Calculated properties

Zr2TiSnN4Cl4 (Fmm2) | PBE+rVV10L (remark: doubtful: it includes the strain energy of another functional's geometry) | energy of mixing ΔE_mix (reference states: ZrTiN2Cl2 and ZrSnN2Cl2, both in space group Pmm2): 0.792 meV atom⁻¹